DFT results

HfCa2O4 (space group I4/mmm), at 15 GPa by r2SCAN => calculated Eg^dir 4.372 eV